compound	symmetry	case	functional	remark	result
Ge$_3$Si$_{11}$	R3m	-	DFT (PBEsol)	-	polycrystalline shear wave velocity 4.433 km s⁻¹; Debye temperature derived from elastic moduli 533.4 K
zincblende CdSe	F$\bar{4}$3m	ε = +3% along [110], all other strain components zero	r2SCAN meta-GGA	-	lowest optical phonon frequency at Γ (imaginary shown as negative) 152.8 cm^-1
InGa$_3$P$_2$Sb$_2$	Pm	-	HSE06 hybrid DFT	-	average volume per atom 25.7 Å^3/atom
lanthanum arsenide LaAs$_2$	P2$_1$/c	-	r2SCANh	-	theoretical minimum vertical band gap 1.275 eV
TiAgAu intermetallic	I4mm	-	DFT (PBEsol)	-	mean density of states in a window of roughly ±0.2 eV centred on E$_F$ 0.605 states/eV per atom; mean carrier speed at the Fermi energy 2.134 10⁵ m/s; spin polarization near E$_F$ 29.05 %; C$_{11}$ 162.1 GPa; C$_{12}$ 176.7 GPa; C$_{13}$ 112.8 GPa
Ti$_2$NbZn$_3$ intermetallic	P4/mmm	-	rev-vdW-DF2	doubtful: it includes the strain energy of another functional's geometry	formation enthalpy -0.17 eV atom⁻¹
HgZnSn2Sb4	I-4	-	DFT (PBEsol)	-	bulk modulus B$_0$ 46 GPa
hafnium ruthenium copper silicide HfRuCuSi$_2$	I$\bar{4}$m2	-	HSE06 hybrid DFT	-	mean density of states in a window of roughly ±0.2 eV centred on E$_F$ 0.525 states/eV per atom